SnTeS (#14) by r2SCAN+rVV10 => volume 33 Å³ per atom
Hf3ZrN4 (P63/mmc), interstitial Fe by r2SCAN => Fe–host binding energy for a single guest atom -6.53 eV, ΔV on adding one Fe atom 17.6 Å³, total magnetic moment of the cell with one extra Fe atom relative to the pristine cell 0.00 Bohr magnetons
Ba2ZnAs2 (#72) by py-sc-fermi, on r2SCAN's energies with HSE06's band edges (remark: for the dopant alone) => Fermi level relative to the VBM at 700 K 0.25 eV, log₁₀ of the hole density p (cm⁻³) at 700 K 19.0
Ti4Sb2O11 (#15) by r2SCAN => volume 12 Å³ per atom
Cu2MgSiSeS3 (#31) by r2SCAN, averaged at 300 K, over all directions => average hole effective mass 1.34 m₀
Sm2Co15Ga2 (#166) by r2SCAN => density ρ 8.87 g/cc, energy above the convex hull of competing phases 83 meV atom⁻¹, N(EF) 0.65 per eV per atom
Bi2In4O9 (#55) by r2SCAN => bulk modulus K 74 GPa
MnCoGe4 (#87) by r2SCAN => elastic shear modulus 60 GPa, Young modulus 150 GPa